Boltzmann equation in r²SCAN+U run on CaCu2V2O8 (P2_1/c) finished: share of the lattice thermal conductivity that is tunnelling between modes at 300 K by the Boltzmann equation in r2SCAN+U = 30.75 %, mean width of the phonons, as a share of their frequency, at 300 K by the Boltzmann equation in r2SCAN+U = 2.64 %
Boltzmann equation in the hybrid HSE06, with S's mass set to 16 run on zincblende zinc sulfide, temperature: 300, mass of: S, mass: 16.0 finished: mean lattice thermal conductivity at 300 K by the Boltzmann equation in HSE06, with one element's mass changed = 41.69 W/(m K), lattice thermal conductivity in its best direction at 300 K by the Boltzmann equation in HSE06, with one element's mass changed = 41.69 W/(m K), lattice thermal conductivity in its worst direction at 300 K by the Boltzmann equation in HSE06, with one element's mass changed = 41.69 W/(m K), ratio of the best direction's lattice thermal conductivity to the worst's at 300 K by the Boltzmann equation in HSE06, with one element's mass changed = 1.00, mean lattice thermal conductivity with one isotope of each element at 300 K by the Boltzmann equation in HSE06, with one element's mass changed = 47.80 W/(m K), mean width of the phonons, as a share of their frequency, at 300 K by the Boltzmann equation in HSE06, with one element's mass changed = 0.62 %
the Boltzmann equation for a metal (on r²SCAN's electron-phonon coupling, with PBEsol's spin-orbit correction) run on BiIn3Te2 (I4/mmm) finished: mean free path of electrons at 300 K in r2SCAN, with any correction for spin-orbit coupling = 6.7 nm, phonon-limited resistivity at 300 K in r2SCAN, with any correction for spin-orbit coupling = 29.90 μΩ cm, resistivity at 300 K of a square wire 8 nm wide in r2SCAN, with any correction for spin-orbit coupling = 41.3 μΩ cm, Drude lifetime of the electrons at 300 K in r2SCAN, with any correction for spin-orbit coupling = 5.9 fs, ratio of the highest to the lowest resistivity by direction in r2SCAN, with any correction for spin-orbit coupling = 1.78, phonon-limited resistivity at 300 K along the best direction in r2SCAN, with any correction for spin-orbit coupling = 25.52 μΩ cm
DFT-HSE06 run on Mn3Fe3(PO4)4 (P2_1) finished: calculated least direct gap = 3.95 eV
phonons at Γ and the response to a field (r²SCAN+rVV10) run on ilmenite-type TiSnO3 finished: static permittivity, as AMSET was given it = 22.8, polar phonon's effective energy = 73 meV
DFT-r2SCAN run on TaRu5 (P-62m) finished: lowest plasma frequency of any direction = 4.81 eV, highest plasma frequency of any direction = 5.16 eV, plasma frequency along a = 4.81 eV, plasma frequency along b = 4.81 eV, plasma frequency along c = 5.16 eV, root-mean-square Fermi velocity = 3.52 10⁵ m/s
DFT-r2SCAN run on Ti4TaOs (P3m1) finished: shear modulus = 69 GPa, Young's modulus = 181 GPa
r²SCAN+rVV10 run on Si2S3 (Pnma) finished: energy of formation = -0.42 eV per atom